Calculations on monoclinic Na8As2S (space group C2/m) with r²SCAN yield a ΔHf of -0.71 eV/atom.

Calculations on Li6Gd2UN6 (space group P-31m) with r²SCAN yield a ΔHf of -1.18 eV/atom.